Computed values

orthorhombic AgAlTeSe [No. 24], at 300 kelvin by r2SCAN+rVV10 => median free path (heat carriers) 5.7 nm, median speed (heat carriers) 1.3 km/s, median lifetime (heat carriers) 4.9 ps
half-Heusler ZrRhSb, at 600 kelvin by r2SCAN => median free path (heat carriers) 29 nm, median speed (heat carriers) 2.7 km/s, median lifetime (heat carriers) 8.4 ps
rhombohedral Ba2MnTiO6 [No. 166], at 300 kelvin by r2SCAN+U => median free path (heat carriers) 45 nm, median speed (heat carriers) 3.1 km/s, median lifetime (heat carriers) 13 ps
rhombohedral Sr2Pd3O8 [No. 166], at 300 kelvin by r2SCAN => median free path (heat carriers) 72 nm, median speed (heat carriers) 2.9 km/s, median lifetime (heat carriers) 23 ps
monoclinic AgGaTeS [No. 9], at 300 kelvin by r2SCAN+rVV10 => median free path (heat carriers) 14 nm, median speed (heat carriers) 1.5 km/s, median lifetime (heat carriers) 9.8 ps
CuZnF4 [C2/c], at 300 K by r2SCAN => median free path (heat carriers) 9.1 nm, median speed (heat carriers) 2.2 km/s, median lifetime (heat carriers) 4.0 ps
hexagonal Sm3NiAlS7 [No. 173], at 300 kelvin by r2SCAN => median free path (heat carriers) 38 nm, median speed (heat carriers) 2.3 km/s, median lifetime (heat carriers) 14 ps
hexagonal Ti5Sn3 [No. 193], at 600 kelvin by r2SCAN => median free path (heat carriers) 10 nm, median speed (heat carriers) 2.2 km/s, median lifetime (heat carriers) 4.5 ps
trigonal Mg2NiO3 [No. 164], at 300 kelvin by r2SCAN+U => median free path (heat carriers) 41 nm, median speed (heat carriers) 4.7 km/s, median lifetime (heat carriers) 8.2 ps
monoclinic ZnGeO3 [No. 15], at 600 kelvin by r2SCAN => median free path (heat carriers) 13 nm, median speed (heat carriers) 3.1 km/s, median lifetime (heat carriers) 3.3 ps
cubic BaTaF7 [No. 205], at 300 kelvin by r2SCAN => median free path (heat carriers) 11 nm, median speed (heat carriers) 1.7 km/s, median lifetime (heat carriers) 5.1 ps
monoclinic Ca4FeO5 [No. 12], at 300 kelvin by r2SCAN+U => median free path (heat carriers) 57 nm, median speed (heat carriers) 4.2 km/s, median lifetime (heat carriers) 11 ps
AgRuTeO6 [P-31c], at 600 K by r2SCAN => median free path (heat carriers) 10 nm, median speed (heat carriers) 2.5 km/s, median lifetime (heat carriers) 4.1 ps
monoclinic Ca2RhSbO6 [No. 14], at 300 kelvin by r2SCAN => median free path (heat carriers) 33 nm, median speed (heat carriers) 3.6 km/s, median lifetime (heat carriers) 8.4 ps
orthorhombic HfGe2 [No. 63], at 300 kelvin by r2SCAN => median free path (heat carriers) 30 nm, median speed (heat carriers) 2.4 km/s, median lifetime (heat carriers) 12 ps
AuS [C2/m], at 600 K by r2SCAN+rVV10 => median free path (heat carriers) 20 nm, median speed (heat carriers) 2.1 km/s, median lifetime (heat carriers) 9.5 ps